{"compound": "ScGe2SbTe5", "space_group": "P3m1, trigonal", "system": "biaxial ε∥ = -1.2%, (0001) plane", "method": "DFT-LDA", "volume [Å³/atom]": 26.8}